First-principles data

| Compound | Case | Method | Remark | O 1s binding energy (referenced to the vacuum level of the adsorbate-free surface, calibrated to one measured line) [eV] | ΔEB(O 1s) relative to the substrate line [eV] |
|---|---|---|---|---|---|
| α-cristobalite SiO2(101) surface with 4.9 single silanol groups per nm² | surface O atom (bonded to Si, and to Sn of the adsorbate; 0.4 Å below the adsorbate-free surface's top heavy atom) beside the adsorbed product of the step O-Sn(NMe2)3* + O3 → O-Sn(NMe2)2(NMeCH2-OOOH)* (earlier: Sn(NMe2)4 binds at O-H and loses NMe2 as HNMe2), surface coverage 0.61 nm⁻² | PBEsol ΔSCF on r2SCAN+rVV10 geometries | its lab check passed, but had no case like this; the product may have lower forms | 536.96 | -0.99 |